transition-state theory on optB88-vdW//r²SCAN+rVV10 gives p-toluidine adsorbed on amorphous SiO2 with 4.1 OH per nm² (1.45 nm² cell, gas at 10 Pa) (remark: not checked against measurements; one patch of a glass that a learned potential made; the slab has a lower form) a log10 of the equilibrium fractional coverage by the intact molecule, ignoring reactions (250 °C) of -2.0.